[PBEsol] trigonal Al3PAs2 in P3m1, #156: formation energy = -0.48 eV per atom
[RPA@r2SCAN] trigonal Ta2Nb2CN in P3m1, #156: formation energy = -0.77 eV per atom
[SCAN+rVV10] tetragonal TiCuAg in I4mm, #107: formation energy = -0.05 eV per atom
[LDA] tetragonal KBe4As3 in P4/mmm, #123 (remark: doubtful: it includes the strain energy of another functional's geometry): formation energy = -0.26 eV per atom